Computed values

compound  system  functional  remark  result
stepped 4H-SiC(0001) surface with bilayer steps, H-terminated except at the reaction site  reaction PH3(g) → PH2* + H* (dissociative adsorption) at two neighbouring atoms of a step's edge (bare C and bare C), 2.62 nm² supercell  rev-vdW-DF2//r2SCAN+rVV10  not checked against measurements  binding energy before reaction (negative if bound) -1.56 eV; product energy referenced to the separated reactants -3.55 eV
Ta((CH3)3CN)(N(CH3)2)3 adsorbed on Al-terminated Al3Ta(110)  -  detailed balance with unit sticking on rev-vdW-DF2  this method missed its lab check on binding energies  lg(k_des/s⁻¹) at T = 200 °C -3.3; lg(k_des/s⁻¹) at T = 300 °C 1.2; lg(k_des/s⁻¹) at T = 400 °C 4.4
exit-channel complex of the gas-phase WF6 + HOSiH2OSiH2OH → W(OSiH2OSiH2OH)F5 + HF reaction  singlet; path: proton relay through the neighboring OH; second reactant: a molecular model of a pair of neighbouring silanols; surface modeled: silica  ωB97X-D3(BJ)  -  relative entropy at 298 K and 1 bar (vs. separated reactants) -155.7 J/(mol K); Σq_Hirshfeld (atoms of reactant 1) -0.16 e
rupture of the Si–O bond of SiF3-OSi(OH)3 (a molecular model of SiO2) on water attack assisted by 1,2-diaminoethane in aqueous medium  microsolvated by 3 extra waters, 1 mol/L etchant, associative route  ωB97M-V/SMD//B3LYP-D4  this method missed its lab check; the change with temperature is unreliable  free energy of activation ΔG_act (80 °C, max. rise from reactants or any prior minimum) 39.2 kJ/mol; log10 k (Eyring, per bond, k in s⁻¹, 80 °C, 1 M etchant) 7.1